First-principles data

HSE06@PBE predicts that SnSi5C6 in P3m1, #156 (-0.75% biaxial strain parallel to (10-10)) has a computed energy gap of 1.7 eV.

PBE+U predicts that Zn2HfSiO6 in R3, #146 has a mean atomic volume of 10 A^3/atom.

PBE+D3(BJ) predicts that WMo3S8 in Pmm2, #25 (+2% biaxial strain parallel to (010)) has a lattice parameter a of 3.212 angstrom, a b lattice parameter of 12.01 angstrom, a c-axis lattice parameter of 5.565 angstrom, a crystal density of 5.634 g/cm3, a nearest-neighbor distance averaged over all atoms of 2.414 angstrom and a shortest Mo nearest-neighbour distance of 2.413 angstrom.

DFT-PBEsol predicts that W3MoO12 in Pmm2 (-1.5% biaxial strain in the (001) plane) has a longest Mo–neighbour distance in the first coordination sphere of 1.872 angstrom and a perpendicular strain ε_⊥ along the (001) normal of 1.529 %.

DFT-PBE gives Al2GaNAs2 in P3m1 a density of states within about 0.2 eV of the Fermi energy of 0.099 states/eV per atom.

DFT-r2SCAN predicts that chalcopyrite CdSiAs2 in I-42d has a mean atomic volume of 24 A^3/atom.

DFT-PBE gives Rb4HCl3 in P4/mmm a heat of formation of -1.5 eV per atom.

PET-OMAD-S (machine-learned potential) predicts that Sn3GeSi2N8 in C2, #5 has a polycrystalline shear modulus in the Voigt-Reuss-Hill approximation of 67.04 GPa and a polycrystalline Young's modulus (Hill) of 174.5 GPa.

CHGNet 0.3.0 (machine-learned potential) predicts that Ti5CN4 in I4/m, #87 has a mean atomic volume of 10 A^3/atom.

SCAN gives CdGeN2 in P3m1, #156 (keeping the ZnGeN2 lattice) a density of states within about 0.2 eV of the Fermi energy of 0.073 states/eV per atom.

PBE0@PBE gives fluorite CaF2 (ε_[110] = -0.75%, uniaxial) a computed energy gap of 10.2 eV. In experiments on unstrained CaF2 (Fm-3m), the band gap is 12.5 eV.

HSE06@PBE gives Ag2TaNbO6 in R3 (-1% biaxial strain in the (0001) plane) a computed E_g^dir of 3.921 eV.

DFT-PBE gives WMoSe4 in Pmmn (-0.5% biaxial strain in the (010) plane) a harmonic mean of the directional hole effective masses of 0.880 m_e.

DFT-PBE predicts that Ta3NbCN3 in Cm, #8 (pressure: 6 GPa) has a mean atomic volume of 13 A^3/atom.

DFT-PBEsol gives TiSnS4 in Cmmm, #65 a heat of formation of -0.7 eV per atom.

DFT-PBE gives pyrochlore Lu2Ti2O7 in Fd-3m, #227 a computed E_g^dir of 2.521 eV.

DFT-PBEsol gives CoPd2NiGe4 in Pm, #6 (-0.5% biaxial strain parallel to (001)) a density of states within about 0.2 eV of the Fermi energy of 0.309 states/eV per atom, an E(ε) − E(0) of 0.520 meV/atom and a ⟨σ_∥⟩ (tension positive) of -1.135 GPa.

DFT-PBE predicts that Nb3W3C5 in Cm (-0.8% biaxial strain in the (001) plane) has a mean atomic volume of 12 A^3/atom.

HSE06@PBE predicts that HfSnS4 in P-3m1, #164 (ε_[11-20] = -1.6%, uniaxial) has a computed E_g^dir of 2.510 eV.

DFT-PBEsol predicts that Ba2FeMoSe6 in I4/m, #87 (remark: doubtful) has a total magnetic moment per atom of 0.2 Bohr magnetons per atom.

PBE+D3(BJ) gives TaPtSe4 in C2/m (at 2 GPa) a longest Ta–neighbour distance in the first coordination sphere of 2.587 angstrom and a relative volume change of -4.313 %.

PET-OMat-S (machine-learned potential) predicts that Ag5Ge2 in R-3m, #166 (+0.5% biaxial strain parallel to (10-10)) has an E(ε) − E(0) of 0.153 meV/atom and a ⟨σ_∥⟩ (tension positive) of 0.230 GPa.

DFT-PBE predicts that Sn2Si3C5 in P3m1, #156 has a heat of formation of 0.3 eV per atom.

DFT-PBEsol gives CsScI4 in Cmmm, #65 a heat of formation of -1.5 eV per atom.